Computed values

| Formula | Space group | Functional | net magnetic moment μ [μ_B/atom] |
|---|---|---|---|
| Li2WO4·H2O | P21 | r²SCAN | 0.00 |
| LaRuSi₂ | Cmcm | r²SCAN | 0.00 |
| Sr₃(CN₂)F₄ | Cmmm | r²SCAN | 0.00 |
| ZrRuBi | F-43m | r2SCAN+rVV10 | 0.00 |